Calculated properties

[DD-r2SCAN] rutile TiO2, V(O), overall spin moment 0 μB when the defect charge is +2, 1 μB when it is +1 (remark: depends on the cell's size; such values missed their lab check): lattice relaxation energy in charge state +2, starting from the relaxed structure of charge state +1 = 0.82 eV, Huang–Rhys factor in charge state +2, starting from the geometry of charge state +1 = 16, energy of the effective phonon mode at charge +2, 1D configuration coordinate for the +2/+1 transition = 44 meV, energy of the effective phonon mode at charge +1, 1D configuration coordinate for the +2/+1 transition = 38 meV
[r²SCAN] beta-Ga2O3 (space group C2/m), S on O's site next to interstitial H, on the O site with 3 Ga neighbours at a mean 1.91 Å, net spin 0 μB at charge +3 and 1 μB at charge +2 (remark: one charge is never the lowest (negative U); the pair isn't bound at some charges; from an extrapolated curve; such values missed their lab check): lattice relaxation energy in charge state +3, starting from the relaxed structure of charge state +2 = 1.99 eV, lattice relaxation energy in charge state +2, starting from the relaxed structure of charge state +3 = 2.50 eV
[DD-r2SCAN] diamond-cubic Ge (space group Fd-3m), Bi on Ge's site next to P on Ge's site, net spin 1 μB at charge +1 and 0 μB at charge 0 (remark: one charge is never the lowest (negative U); it has rearranged away from the named sites; from an extrapolated curve; such values missed their lab check): lattice relaxation energy in charge state +1, starting from the relaxed structure of charge state 0 = 0.61 eV, lattice relaxation energy in charge state 0, starting from the relaxed structure of charge state +1 = 0.39 eV
[HSE] ordered Hf0.5Zr0.5O2 (space group Pc), Mg(Hf)-H(i), overall spin moment 1 μB when the defect charge is -2, 0 μB when it is -3 (remark: one charge is never the lowest (negative U); the pair isn't bound at some charges; from an extrapolated curve; such values missed their lab check): lattice relaxation energy in charge state -3, starting from the relaxed structure of charge state -2 = 3.05 eV